DFT results

Q: What does DFT-r2SCAN give for the europium rhodium germanide EuRh2Ge2 [I4/mmm]?
A: The unscreened free-electron (Drude) plasma energy is 3.77 eV, the lowest unscreened intraband plasma energy over electric-field directions is 3.26 eV, the energy of the lowest plasmon mode is 14.20 eV, the solar-weighted absorptance of an optically thick sample is 46 %, the VLT (10 nm film) is 33 % and the width of the hyperbolic frequency range is 0.00 eV.

Task: estimate the DFT-r2SCAN result for Mg3Ag5Sn [P63/mcm].
Answer: width of the hyperbolic frequency range 0.00 eV and mean ε2 over 800–2500 nm (interband only, no Drude term) 53